Simulation summary

| Compound | Symmetry | Method | Energy of mixing from ScInSe2 and YInSe2 in the R-3m structure [meV/atom] |
|---|---|---|---|
| YSc2In3Se6 | C2/m | r2SCAN50 | 5.700 |